[HSE06 on r2SCAN+rVV10 geometries] polar o-phase (Pca21) HfO₂ (001) film with 6 layers of metal ions and vacuum on both sides, polarized along c, with F⁻ adsorbates on the positive surface and fluorine substituted for oxygen on the negative, each at a coverage of 1 per 26 Å² (remark: not checked against measurements): E_surf (mean of both faces, relative to the crystal and free HF and H2O at 0 K) = 1.07 J m-2, E − E_ref (ref.: bulk monoclinic P21/c with isolated HF and H₂O at 0 K) = 365.5 meV per cation, energy of the parent bulk crystal relative to the bulk monoclinic (P21/c) phase = 72.4 meV per cation, vacuum level on the side the polarization points toward minus that on the opposite side = -0.93 eV
[PBEsol on r2SCAN+rVV10 geometries] a free-standing (100) film of 5 cation layers cut from cubic (Fm-3m) ZrO2, bare, held to its symmetry (remark: not checked against measurements; keeps its phase only while its symmetry is held): E_surf (mean of both faces) = 1.73 J m-2, energy measured from that of the bulk P21/c monoclinic structure = 699.6 meV per cation, unsigned vacuum potential jump ΔV_vac between opposite faces = 0.00 eV
[r2SCAN on r2SCAN+rVV10 geometries] a free-standing (001) film of 4 cation layers cut from polar orthorhombic (Pca21) Hf0.5Zr0.5O2, polar axis c, Hf and Zr in alternate planes, with 1 × (OH⁻ added on the positive face and H⁺ added on the negative face) per 26 Å² cell (remark: not checked against measurements): E_surf (mean of both faces, relative to the crystal and free H2O at 0 K) = 1.26 J m-2, excess energy over the bulk monoclinic (P21/c) polymorph and free H₂O molecules at 0 K = 577.4 meV per cation, energy of the parent bulk crystal relative to the bulk monoclinic (P21/c) phase = 55.3 meV per cation